First-principles data

Within PBEsol+DMFT, Y2CoNi4Si3 in P-4m2 (at 2 GPa) is found to have a computed band gap of 0.0 eV. Within PBEsol, Sr₆Ga₂O in Fm3̄m is found to have a bulk modulus K of 28 GPa. Nb₈AlCr₃Mo₄ in Pm3̄m was studied in PBEsol, where its density of electronic states g(E) within roughly 0.4 eV on either side of the Fermi level equals 0.911 states/eV per atom. Within vdW-DF2, Si₃CSe₈ in C2 is found to have a CBM effective mass of 1.03 m0.